Simulation summary

At the PBE+D3(BJ) level, ordered In0.5Al0.5Se (Cm, No. 8) (-1% uniaxial strain along [100]) shows a longest In bond length in the first coordination shell of 2.766 angstrom and a mean lateral strain ε_lat of 0.915 %. At the DFT-PBE level, InAlN2 (Pmn21) (+1.5% biaxial strain in the (001) plane) shows a longest In bond length in the first coordination shell of 2.216 angstrom and a strain component in the direction normal to (001) of -1.066 %. At the DFT-PBEsol level, In2Al2AsSb3 (Pmm2) (+1.6% biaxial strain in the (100) plane) shows a longest In bond length in the first coordination shell of 2.817 angstrom and a strain component in the direction normal to (100) of -1.037 %. According to DFT-PBE, ordered In0.5Al0.5Sb (Cm, No. 8) (-1% biaxial strain in the (100) plane) has a longest In bond length in the first coordination shell of 3.715 angstrom and a strain component in the direction normal to (100) of 1.012 %. At the DFT-PBE level, ordered Sc0.5In0.5N (Cm, No. 8) (-0.75% uniaxial strain along [010]) shows a longest In bond length in the first coordination shell of 2.365 angstrom and a mean lateral strain ε_lat of 0.175 %. According to DFT-r2SCAN, InGaAsSb (Pmm2, No. 25) has a longest In bond length in the first coordination shell of 2.787 angstrom. At the DFT-r2SCAN level, In6P5As (C222, No. 21) (-1.2% biaxial strain in the (001) plane) shows a longest In bond length in the first coordination shell of 2.613 angstrom and a strain component in the direction normal to (001) of 1.294 %. At the DFT-r2SCAN level, In2Ga2SeTe3 (Fmm2, No. 42) (-3% biaxial strain in the (100) plane) shows a longest In bond length in the first coordination shell of 2.828 angstrom and a strain component in the direction normal to (100) of 1.127 %. According to DFT-PBE, In7AlP2As6 (Pm) (at 4 GPa) has a longest In bond length in the first coordination shell of 2.630 angstrom and a ΔV/V of -6.391 %. According to DFT-r2SCAN, ordered In0.75Ga0.25 (Cmmm, No. 65) (-4.5% biaxial strain in the (100) plane) has a longest In bond length in the first coordination shell of 3.442 angstrom and a strain component in the direction normal to (100) of 9.250 %. According to DFT-PBE, YSc2In2N5 (Imm2, No. 44) (+1% uniaxial strain along [100]) has a longest In bond length in the first coordination shell of 2.466 angstrom and a mean lateral strain ε_lat of -0.221 %. According to DFT-PBE, Sc5InN6 (Cmmm, No. 65) (-0.75% biaxial strain in the (100) plane) has a longest In bond length in the first coordination shell of 2.339 angstrom and a strain component in the direction normal to (100) of 0.494 %. At the DFT-r2SCAN level, Rh2O3(II)-type In2O3 (+0.5% biaxial strain in the (001) plane) shows a longest In bond length in the first coordination shell of 2.314 angstrom and a strain component in the direction normal to (001) of -0.441 %. At the DFT-PBE level, ordered In0.75Al0.25N (C2/m, No. 12) (+2% uniaxial strain along [010]) shows a longest In bond length in the first coordination shell of 2.432 angstrom and a mean lateral strain ε_lat of -0.437 %. According to PBE+D3(BJ), In6Ga2Se5S3 (Pm, No. 6) (-2.4% biaxial strain in the (001) plane) has a longest In bond length in the first coordination shell of 2.769 angstrom and a strain component in the direction normal to (001) of 1.470 %. At the DFT-r2SCAN level, ordered Al0.75In0.25N (Cm, No. 8) (+1.5% uniaxial strain along [010]) shows a longest In bond length in the first coordination shell of 2.126 angstrom and a mean lateral strain ε_lat of -0.383 %. According to DFT-PBE, In2GaAlO6 (Cm) (+2.4% uniaxial strain along [100]) has a longest In bond length in the first coordination shell of 2.282 angstrom and a mean lateral strain ε_lat of -0.735 %. According to DFT-PBE, In2AlGaP3As (Pmm2, No. 25) (at 2 GPa) has a longest In bond length in the first coordination shell of 2.609 angstrom and a ΔV/V of -2.833 %. According to DFT-PBE, ScIn2AlO6 (Cm, No. 8) (+0.5% uniaxial strain along [100]) has a longest In bond length in the first coordination shell of 2.310 angstrom and a mean lateral strain ε_lat of -0.138 %. According to DFT-r2SCAN, In4TeSe2S (Fmm2) (-2% biaxial strain in the (001) plane) has a longest In bond length in the first coordination shell of 3.595 angstrom and a strain component in the direction normal to (001) of 1.757 %. According to DFT-r2SCAN, RbAgIn2Br8 (P-1, No. 2) (at 2 GPa) has a longest In bond length in the first coordination shell of 2.814 angstrom and a ΔV/V of -7.568 %. At the rev-vdW-DF2 level, InAgO (Pma2) (-1.6% uniaxial strain along [010]) shows a longest In bond length in the first coordination shell of 2.179 angstrom and a mean lateral strain ε_lat of 0.772 %. At the DFT-PBEsol level, ordered InP0.875As0.125 (Fmm2, No. 42) (+1% biaxial strain in the (001) plane) shows a longest In bond length in the first coordination shell of 2.628 angstrom and a strain component in the direction normal to (001) of -1.125 %. At the DFT-PBE level, LaCu2InO4 (C2/m) (+1% biaxial strain in the (001) plane) shows a longest In bond length in the first coordination shell of 2.305 angstrom and a strain component in the direction normal to (001) of -1.206 %.